Calculated properties

1. Al3Ru2 [I4/mmm], vacancy-assisted copper migration, on Ru's site, paired with a vacancy of Ru: r²SCAN (remark: not checked against measurements) vacancy–solute binding energy, positive for attraction 0.34 eV